| Crystal | Space group | System | observed | Functional | Formation energy [eV/atom] |
|---|---|---|---|---|---|
| Au$_2$MnZr | #12 | - | - | r2SCAN meta-GGA | -0.47 |
| alpha-SnS | Pnma | no spin | SnS (Pnma): formation enthalpy = -100 kJ/mol (298 K) | r2SCAN+rVV10 | -0.51 |
| Hg$_2$O$_5$Zn$_3$ | #4 | - | - | r2SCAN+rVV10 | -1.16 |
| CaGe$_2$InRu | #129 | - | - | r2SCAN meta-GGA | -0.37 |
| CmPS$_3$ | #33 | - | - | r2SCAN+rVV10 | -1.20 |
| AgCSc | #123 | - | - | r2SCAN meta-GGA | -0.15 |
| CsCl-type BrCs | - | - | formation enthalpy = -2.05 eV/atom (298 K) | r2SCAN meta-GGA | -2.03 |
| Co2Hf2NbN5 | P63/mmc | - | - | r2SCAN meta-GGA | -1.00 |